Calculated properties

- tetragonal SrH$_{2}$Br$_{4}$ (space group I$\bar{4}$2d): r²SCAN+rVV10 mean electron effective mass 1.30 electron masses
- tetragonal MnGa$_{2}$S$_{4}$ (manganese thiogallate) (space group P$\bar{4}$2m): r2SCAN electrons per atom (filled shells, Mn 3d) 5.3, band centre from the valence band top (filled shells, Mn 3d) -2.58 eV, electrons per atom (filled shells, Ga 4s) 1.0, band centre from the valence band top (filled shells, Ga 4s) -7.95 eV, electrons per atom (filled shells, Ga 4p) 1.7, electrons per atom (filled shells, S 3p) 4.7
- monoclinic ordered RaTe$_{0.2}$S$_{0.8}$ (space group C2/m): r²SCAN+rVV10 nearest neighbours (Ra–S) 3.27 Å, nearest neighbours (Ra–Te) 3.47 Å
- tetragonal Cs$_{2}$MnNpO$_{6}$ (space group I4/mmm): r²SCAN+U energy above hull 169 meV/atom, density 6.21 g/cm³